Computed values

* francium zinc titanium sulfide (Fr2ZnTiS4) (Fddd): r2SCAN+rVV10 mean Bader basin volume (Fr) 43.1 Å³, mean Bader basin volume (Zn) 13.2 Å³, mean Bader basin volume (Ti) 9.9 Å³, mean Bader basin volume (S) 35.4 Å³
* sodium ruthenium osmium oxide (Na2RuOsO6) (P21/c): r2SCAN meta-GGA Curie temperature 465 K, mean field temperature 615 K, Curie Weiss temperature -616 K, magnon bandwidth 197 meV
* strontium magnesium iridium oxide (Sr2MgIrO6) (I4/m): r2SCAN shifted to the HSE06 gap refractive index at long wavelengths 2.47, electronic permittivity 6.10, refractive index at 589 nm 3.22, birefringence at long wavelengths 0.090, birefringence at 589 nm 0.393, onset of direct absorption at 1 per μm 2.09 eV
* HfCo4Rh (F-43m): r2SCAN meta-GGA volume 12.8 Å³ per atom